Simulation summary

Compound & System & Theory & Remark & Strongest-binding-site segregation energy, relative to the most stable site in bulk Mo (negative if bound) [eV] \\
\hline
Mg at the grain boundary of a Σ13 (431)[$\bar{1}$11] symmetric tilt bicrystal of bcc Mo & 0.99 solute atoms per nm² & DFT-PBEsol & the same calculation in r2SCAN missed its lab check & -0.42 \\